First-principles data

hydrogenated amorphous SiCN with 39 atomic percent hydrogen (simulated as Si36N22C28H54), reaction Si-CH3 + H2 → Si-H + CH4 of one molecule with one Si-CH3 bond, attack on Si bonded to 3 N and 1 C, cleaving one 1.86 Å bond to C that carries 3 H and 1 Si, at 109°, 112° and 113° to that bond, site chosen for low TS energy / transition-state theory on r²SCAN+rVV10 (remark: not checked against measurements; the glass is a bond-switching model; other bonds change too; no tunnelling or back reaction) / common logarithm of the preexponential factor A in s⁻¹ (T = 900 °C, zero-point contribution included) 8.5
bond-switching model of amorphous SiO2 at normal density, reaction Si-O + H2O → Si-OH + H-O of one molecule with one Si-O bond, for one 1.62 Å Si–O bond chosen for its low-energy transition state, attacked Si coordinated by 4 O, leaving O by 2 Si, Si–O–Si angle 122° / transition-state theory on r²SCAN+rVV10 (remark: not checked against measurements; the glass is a bond-switching model; the attacked bond doesn't fully break; no tunnelling or back reaction) / common logarithm of the preexponential factor A in s⁻¹ (T = 25 °C, zero-point contribution included) 14.8 / base-10 logarithm of the unimolecular rate constant in s⁻¹ for reaction of the pre-reactive complex at 400 °C 7.0 / log10 of the reaction rate per bond in s⁻¹ at 400 °C, in equilibrium with the gas at 1 bar 2.8 / common logarithm of the preexponential factor A in s⁻¹ (T = 400 °C, zero-point contribution included) 13.7 / base-10 logarithm of the unimolecular rate constant in s⁻¹ for reaction of the pre-reactive complex at 900 °C 9.6 / log10 of the reaction rate per bond in s⁻¹ at 900 °C, in equilibrium with the gas at 1 bar 3.8
B/P co-doped amorphous silica (3 B and 2 P per 14 Si, Si28B6P4O75 supercell), reaction P=O + NH3 → P(NH2)-OH of one molecule with one P=O bond, at one 1.45 Å bond picked for a low transition state, with the attacked P bonded to O at 1.45, O at 1.56, O at 1.57 and O at 1.58 Å, and the double bond's O to P at 1.45 Å, the 1st of 2 such / transition-state theory on r²SCAN+rVV10 (remark: not checked against measurements; the glass is a bond-switching model; no tunnelling or back reaction) / common logarithm of the preexponential factor A in s⁻¹ (T = 900 °C, zero-point contribution included) 11.2
low-k organosilicate glass (SiCOH) with a 2:3 CH3:Si ratio (Si27C18O45H54 supercell), reaction Si-O + HBr → Si-Br + H-O of one molecule with one Si-O bond, one site picked for a low-lying TS, d(Si–O) = 1.65 Å, ∠Si–O–Si = 127°, attacked Si bound to 3 O + 1 C, leaving O to 2 Si / transition-state theory on r²SCAN+rVV10 (remark: not checked against measurements; the glass is a bond-switching model; rough, as the saddle's unstable mode wasn't resolved; no tunnelling or back reaction) / common logarithm of the preexponential factor A in s⁻¹ (T = 25 °C, zero-point contribution included) 10.8 / base-10 logarithm of the unimolecular rate constant in s⁻¹ for reaction of the pre-reactive complex at 400 °C 5.0 / log10 of the reaction rate per bond in s⁻¹ at 400 °C, in equilibrium with the gas at 1 bar -1.5 / common logarithm of the preexponential factor A in s⁻¹ (T = 400 °C, zero-point contribution included) 11.5 / base-10 logarithm of the unimolecular rate constant in s⁻¹ for reaction of the pre-reactive complex at 900 °C 8.0 / log10 of the reaction rate per bond in s⁻¹ at 900 °C, in equilibrium with the gas at 1 bar 1.3
Si40C44H60 model of a-SiC:H at 42 at% H, reaction Si-CH3 + H2 → Si-H + CH4 of one molecule with one Si-CH3 bond, at one 1.89 Å bond picked for a low transition state, with the attacked Si bonded to 3 C and 1 Si, and the leaving C to 3 H and 1 Si at angles of 107°, 107° and 119° to the bond / transition-state theory on r²SCAN+rVV10 (remark: not checked against measurements; the glass is a bond-switching model; other bonds change too; no tunnelling or back reaction) / common logarithm of the preexponential factor A in s⁻¹ (T = 25 °C, zero-point contribution included) 13.2 / base-10 logarithm of the unimolecular rate constant in s⁻¹ for reaction of the pre-reactive complex at 400 °C -4.5 / log10 of the reaction rate per bond in s⁻¹ at 400 °C, in equilibrium with the gas at 1 bar -13.2 / common logarithm of the preexponential factor A in s⁻¹ (T = 400 °C, zero-point contribution included) 12.7 / base-10 logarithm of the unimolecular rate constant in s⁻¹ for reaction of the pre-reactive complex at 900 °C 2.6 / log10 of the reaction rate per bond in s⁻¹ at 900 °C, in equilibrium with the gas at 1 bar -4.7
phosphosilicate glass with one P to eight Si (modelled as Si32P4O74), reaction Si-O + NH3 → Si-NH2 + H-O of one molecule with one Si-O bond, at one 1.63 Å bond picked for a low transition state and for a low product, with the attacked Si bonded to 4 O, and the leaving O to 1 P and 1 Si at an angle of 155° to the bond / transition-state theory on r²SCAN+rVV10 (remark: not checked against measurements; the glass is a bond-switching model; a higher saddle may lie on the way; no tunnelling or back reaction) / common logarithm of the preexponential factor A in s⁻¹ (T = 25 °C, zero-point contribution included) 13.9 / base-10 logarithm of the unimolecular rate constant in s⁻¹ for reaction of the pre-reactive complex at 400 °C 5.2 / log10 of the reaction rate per bond in s⁻¹ at 400 °C, in equilibrium with the gas at 1 bar 1.7 / common logarithm of the preexponential factor A in s⁻¹ (T = 400 °C, zero-point contribution included) 13.3 / base-10 logarithm of the unimolecular rate constant in s⁻¹ for reaction of the pre-reactive complex at 900 °C 8.5 / log10 of the reaction rate per bond in s⁻¹ at 900 °C, in equilibrium with the gas at 1 bar 3.2
amorphous Si2N2O, reaction Si-O + H2 → Si-H + H-O of one molecule with one Si-O bond, at one 1.63 Å bond picked for a low transition state, with the attacked Si bonded to 3 O and 1 N, and the leaving O to 2 Si at an angle of 120° to the bond / transition-state theory on r²SCAN+rVV10 (remark: not checked against measurements; a learned potential made the glass; the attacked bond doesn't fully break; no tunnelling or back reaction) / common logarithm of the preexponential factor A in s⁻¹ (T = 25 °C, zero-point contribution included) 11.7 / base-10 logarithm of the unimolecular rate constant in s⁻¹ for reaction of the pre-reactive complex at 400 °C -1.2 / log10 of the reaction rate per bond in s⁻¹ at 400 °C, in equilibrium with the gas at 1 bar -5.5 / common logarithm of the preexponential factor A in s⁻¹ (T = 400 °C, zero-point contribution included) 11.5 / base-10 logarithm of the unimolecular rate constant in s⁻¹ for reaction of the pre-reactive complex at 900 °C 4.1 / log10 of the reaction rate per bond in s⁻¹ at 900 °C, in equilibrium with the gas at 1 bar -0.3
amorphous hydrogenated silicon nitride (SiN:H) with 20 atomic percent hydrogen (simulation cell Si44N62H26), reaction Si-H + HF → Si-F + H2 of one molecule with one Si-H bond, single representative bond, r = 1.47 Å, attacked Si: r(Si-H) = 1.47 Å, r(Si-N) = 1.74/1.75/1.77 Å, leaving H: bound to 1 Si / transition-state theory on r²SCAN+rVV10 (remark: not checked against measurements; the glass is a bond-switching model; no tunnelling or back reaction) / common logarithm of the preexponential factor A in s⁻¹ (T = 25 °C, zero-point contribution included) 13.7 / base-10 logarithm of the unimolecular rate constant in s⁻¹ for reaction of the pre-reactive complex at 400 °C -1.6 / log10 of the reaction rate per bond in s⁻¹ at 400 °C, in equilibrium with the gas at 1 bar -3.0 / common logarithm of the preexponential factor A in s⁻¹ (T = 400 °C, zero-point contribution included) 13.1 / base-10 logarithm of the unimolecular rate constant in s⁻¹ for reaction of the pre-reactive complex at 900 °C 4.5 / log10 of the reaction rate per bond in s⁻¹ at 900 °C, in equilibrium with the gas at 1 bar 0.8
Si30C10O55H30 model of organosilicate glass (SiCOH) with a methyl-to-silicon ratio of 1:3, reaction Si-O + H2 → Si-H + H-O of one molecule with one Si-O bond, for one 1.63 Å Si–O bond chosen for its low-energy transition state, attacked Si coordinated by 4 O, leaving O by 2 Si, Si–O–Si angle 126° / transition-state theory on r²SCAN+rVV10 (remark: not checked against measurements; the glass is a bond-switching model; no tunnelling or back reaction) / common logarithm of the preexponential factor A in s⁻¹ (T = 900 °C, zero-point contribution included) 9.3